Calculated properties

[r2SCAN] yttrium cadmium indium oxide (YCd2InO5) in P63/mmc, #194: theoretical lowest direct band-gap energy E_dir = 1.437 eV
[rev-vdW-DF2] BGaN2 in Aem2, #39: theoretical lowest direct band-gap energy E_dir = 3.174 eV
[HSE06] Al2NP in P3m1, #156: theoretical lowest direct band-gap energy E_dir = 0.214 eV
[GW (G0W0 from PBE)] rutile TiO2 in P42/mnm, -2.4% uniaxial strain along [001], other dimensions held: theoretical lowest direct band-gap energy E_dir = 3.203 eV [measured: unstrained TiO2 (rutile, P42/mnm): smallest direct gap = 3.2 eV]
[PBEsol] CdO4SiZn in Pmc21, #26: theoretical lowest direct band-gap energy E_dir = 1.538 eV
[PBE0] Al2PAs in Pmn21: theoretical lowest direct band-gap energy E_dir = 2.806 eV
[GW (G0W0 from PBE)] ordered Sn0.5Si0.5C in P63mc, #186, biaxially strained by -1.6% in the (0001) plane: theoretical lowest direct band-gap energy E_dir = 2.791 eV
[HSE06@PBE] NaAgO in I4/mmm: theoretical lowest direct band-gap energy E_dir = 2.578 eV
[HSE06@PBE] lutetium yttrium aluminum oxide (LuYAl2O6) in P4/mmm, #123: theoretical lowest direct band-gap energy E_dir = 4.995 eV
[r2SCAN+rVV10] ordered Sn0.75Ge0.25Se in Pm, #6, biaxially strained by +1% in the (001) plane: theoretical lowest direct band-gap energy E_dir = 1.204 eV
[PBE0@PBE] ordered Ga0.75Al0.25P in Amm2, #38, biaxially strained by +1.5% in the (001) plane: theoretical lowest direct band-gap energy E_dir = 2.719 eV
[PBE] strontium lead titanium oxide (SrPbTi2O6) in I-42m, #121, biaxially strained by +0.75% in the (110) plane: theoretical lowest direct band-gap energy E_dir = 1.895 eV